crystal, symmetry, method, remark, ΔE_mix vs. Fd-3m LaIr2 and Fd-3m LaCo2 [meV/atom]
LaCoIr, Imma, PBEsol+SOC, doubtful: it includes the strain energy of another functional's geometry, -45.83